DFT results

| formula | space group | system | method | remark | result |
|---|---|---|---|---|---|
| purple plague | Fm-3m | Ga substituting for Al, chemical-potential range limited by precipitation of the pure elements or by vacancies forming spontaneously, without other compounds as competing phases | PBEsol on r2SCAN geometries | not checked against measurements | heat of solution of bulk gallium at the Au-rich limit -0.35 eV; heat of solution of bulk gallium at the Al-rich limit 0.33 eV |
| interstitial H near the interface of amorphous Al2O3 on amorphous Si3N4 | - | 4.6 Å into the amorphous Al2O3 from interface 1, bonded to 1 O at charge +1, bonded to 1 Al at charge -1, Fermi level at the VBM of amorphous Si3N4, against H2 molecules | r2SCAN | one site in one model; the H stays a proton, with its electrons on the stack's own atoms; not checked against measurements | formation energy (q = 0) 1.71 eV |
| one C atom on free-standing pristine monolayer 1H-WSe2 | - | - | RPBE-D3(0) on r2SCAN+rVV10 geometries | barely checked against measurements; a lower state that displaces an atom of the sheet isn't counted | binding energy at the most stable site (relative to the free atom, positive if bound) 3.87 eV |
| Ni2Al3 | P-3m1 | V_Al–S complex, lowest-energy V_Al site, S coordination: 5 Ni + 6 Al, incl. E_f(V_Al), μ_S from H2S with H2 released, μ_Al from pure Al | PBEsol on rescaled r2SCAN geometries | not checked against measurements | dissolution energy neglecting zero-point vibrations 1.46 eV; solution energy including r2SCAN zero-point energy 1.35 eV |
| ordered Hf0.5Zr0.5O2 | Pc | vacant O site adjacent to Y substituting for Zr, polar orthorhombic phase, Hf and Zr in alternate (001) planes, charge 0, spin 1/2, on the O site with 1 Hf and 2 Zr at a mean 2.11 Å, about C1 symmetry, nucleus: O with 2 Hf at 2.08 to 2.16 Å, 1 Zr at 2.13 Å and 1 Y at 3.00 Å, 4.78 Å from the atom with the most spin | r2SCAN on HSE06 geometries | - | ¹⁷O CQ 1.19 MHz; atomic spin population (Voronoi partitioning) 0.041 electrons |
| short-circuited TiN(111)/Hf0.5Zr0.5O2(001)/TiN(111) capacitor with a polar Pca2_1 film and N-terminated electrodes | - | film of 8 cation layers, ordered alloy, rock-salt TiN strained to the film lattice, abrupt monodomain model, polarization zero in cubic fluorite, O deficit of 1/2 per outermost cation at the top interface, polarization pointing away from the top interface | r2SCAN+rVV10 | not checked against measurements | out-of-plane electric field Ez inside the film (negative if antiparallel to P) 10.8 MV/cm |
| α-cristobalite SiO2(101) with 4.9 single silanols per nm² | - | reaction O-SiHCl2* + H2O → O-SiHCl(OH)* + HCl (co-reactant's ligand exchange; following O-H* + SiHCl3 → O-SiHCl2* + HCl; the grafted Si is bonded to one O of the surface), 1.63 nm² cell | transition-state theory on ωB97M-V//r2SCAN+rVV10 | r2SCAN+rVV10 missed its lab check on barriers | log10 k_ads→TS (k in s⁻¹) at 300 °C 8.6; log10 k_ads→TS (k in s⁻¹) at 400 °C 9.1 |
| interstitial Ir in Si-rich a-SiN:H (13 at.% H) | - | in the 0 charge state, mean over the most stable site of each cell | DD-PBE0 on r2SCAN geometries | not checked against measurements; the glass is a bond-switching model; an electronic state is unsure | incorporation energy relative to an isolated Ir atom -6.33 eV |